First-principles data

HSE06@PBE predicts that a free-standing 2D crystal of Hf3S4Se2 has a calculated Eg (direct) of 1.863 eV.

PBE gives a sheet of In2TeSe a calculated Eg (direct) of 1.162 eV.

GW (G0W0 from PBE) gives ordered Hf0.5Zr0.5O2 (P-4m2, no. 115) (shear strain of +3.6% between the [001] and [110] directions) a calculated Eg (direct) of 6.031 eV.

rSCAN gives monoclinic In2Ge2O7 a calculated Eg (direct) of 2.336 eV. Measurements on In2Ge2O7 (C2/m) find a band gap of 4.43 eV.

HSE03 gives rhombohedral perovskite HgTiO3 (R-3c, no. 167) a calculated Eg (direct) of 2.582 eV.

PBEsol+D3(BJ) predicts that CaH2O2 (P-3m1, no. 164) has a calculated Eg (direct) of 4.114 eV.

HSE06@PBE gives Tl2Y2S3O (Pm, no. 6) (-2% isotropic strain within the (001) plane) a calculated Eg (direct) of 2.437 eV.

LAK gives ordered InAs0.25Sb0.75 (P-4m2, no. 115) (at 2 gigapascals) a calculated Eg (direct) of 0.259 eV.